Calculated properties

compound  space group  functional  density of states within about 0.4 eV of the Fermi level [states/eV per atom]
La2PdZn2  C2/m  HISS  0.519